First-principles data

| crystal | space group | system | method | result |
|---|---|---|---|---|
| (11-20) trigonal Zn2CdMgS4 surface | P3m1 | 9.8 Å slab | HSE06 hybrid DFT | calculated band gap 3.57 eV |
| (110) cubic AgBa2Sb surface | Fm-3m | 14.8 Å slab | HSE06@PBE | ionization energy 3.08 eV |